hybrid DFT (HSE06) run on Mg6NiO8 in Fm-3m, #225, neutral vacant O site (6-fold site), supercell of 60 atoms finished: computed widest gap near the Fermi level = 1.703 eV, net spin moment of the cell = 2 μB, largest spin moment on one atom = 0.651 μB
GW (G0W0 from HSE06) run on NaRhS2 in R-3m, #166, neutral vacant S site, supercell of 28 atoms finished: computed widest gap near the Fermi level = 2.008 eV, computed gap between filled and empty levels = 2.008 eV
DFT-PBEsol run on In6P5As in Pmm2, #25 finished: computed widest gap near the Fermi level = 0.353 eV, computed gap between filled and empty levels = 0.353 eV
HISS run on YTiNO2 in I212121, #24, neutral O self-interstitial, supercell of 40 atoms finished: computed widest gap near the Fermi level = 2.419 eV, computed gap between filled and empty levels = 2.419 eV
hybrid DFT (HSE06) run on BeCdSe2 in Pmc21, #26, Br on the Se site (site 1 of 2), sublattice concentration 1/16 finished: computed widest gap near the Fermi level = 2.415 eV, computed gap between filled and empty levels = 0.000 eV
DFT-PBEsol run on Sc3Ga2Al3N8 in P3m1, #156, neutral vacant Ga site (site 1 of 2), supercell of 64 atoms (remark: doubtful) finished: computed widest gap near the Fermi level = 1.210 eV
HISS run on Tl2Cu2ZrS4 in C2/m, #12, neutral vacant S site (3-fold site), supercell of 27 atoms finished: computed widest gap near the Fermi level = 1.012 eV, computed gap between filled and empty levels = 1.012 eV
B3PW91 run on Ca6GeO8 in Fm-3m, neutral O vacancy (6-fold site), 30-atom cell finished: computed widest gap near the Fermi level = 3.063 eV, computed gap between filled and empty levels = 1.355 eV
r2SCAN+rVV10 run on CdHg3ZnS5 in Cm, #8, neutral vacant Hg site (site 3 of 3), supercell of 30 atoms finished: computed widest gap near the Fermi level = 0.589 eV, computed gap between filled and empty levels = 0.000 eV
DFT-PBEsol run on MgCd4S5 in I-4m2, #119 finished: computed widest gap near the Fermi level = 1.348 eV, computed gap between filled and empty levels = 1.348 eV
r2SCAN+D3(BJ) run on InPS2Se2 in P1, #1 finished: computed widest gap near the Fermi level = 2.275 eV, computed gap between filled and empty levels = 2.275 eV
r2SCAN+D3(BJ) run on HBiSe2O6 in Cmc21, #36 finished: computed widest gap near the Fermi level = 3.954 eV, computed gap between filled and empty levels = 3.954 eV
r2SCAN+D3(BJ)-ATM run on Y3Sc2AlN6 in C2/m, #12, neutral vacant Y site (site 1 of 2), supercell of 36 atoms (remark: doubtful: the moment doesn't fit the electron count, so bands are partly filled on this k-mesh) finished: computed widest gap near the Fermi level = 0.861 eV, computed gap between filled and empty levels = 0.000 eV
HSE06+D3(BJ) run on Hf2Zr2S5Se3 in P3m1, #156 finished: computed widest gap near the Fermi level = 1.264 eV, computed gap between filled and empty levels = 1.264 eV
DFT (r2SCAN) run on TiPdGe in F-43m finished: computed widest gap near the Fermi level = 0.747 eV, computed gap between filled and empty levels = 0.747 eV
DFT (r2SCAN) run on Ge4Se3Te in Pmn21, Cl substituting for Te, 1 in 4 finished: computed widest gap near the Fermi level = 0.686 eV, computed gap between filled and empty levels = 0.000 eV